| formula | symmetry | system | theory | remark | result |
|---|---|---|---|---|---|
| (010)-oriented SrPtIn surface | Pnma | film 6.8 angstroms in thickness | DFT-r2SCAN | - | DOS within ~0.2 eV of EF 0.478 states/eV per atom |
| (101̄0)-oriented AlGeO₃ surface | P3̄1m | film 12.6 angstroms in thickness | vdW-DF | - | computed band gap 3.14 eV |
| BaSrH2Br4 | Pm | - | DFT-r2SCAN | - | effective mass of electrons 0.72 m_0 |
| PtAgBi6 | R-3 | - | HISS | doubtful | DOS within ~0.4 eV of EF 0.375 states/eV per atom |